Calculated properties

TASK run on tetragonal BaO2 in I4/mmm finished: theoretical excess of the least direct gap over the band gap in TASK = 0.00 eV
r²SCAN+U run on BaMoAs2O8 in C2/m finished: magnetic moment = 0.00 μB per atom
r2SCAN meta-GGA run on (100) B2 GaRh surface finished: surface energy = 1.52 J/m²
r2SCAN meta-GGA run on SnGaMg5 in P4/mmm finished: density = 3.34 g/cm³, energy above competing phases = 47 meV/atom, cohesive energy = 2.23 eV/atom, states at Fermi level = 0.26 per eV per atom
DFT (PBEsol) run on (010) Th5AsS4 surface in Immm finished: surface energy = 0.95 J/m²
r²SCAN+U run on Ni24CdSr23O72 in Cm finished: formation energy = -1.83 eV per atom
r2SCAN meta-GGA run on B2 cobalt aluminide in Pm-3m finished: largest atomic moment = 0.60 μB, magnetisation = 0.00 T, size of the spin polarisation at Fermi level = 0.00 %, lead of parallel spins over the best other order = -22 meV per magnetic atom
BEEF-vdW, on RPBE's structures run on Cu8Al in I4/mmm, (301) surface finished: adsorption energy of S by BEEF-vdW = -1.31 eV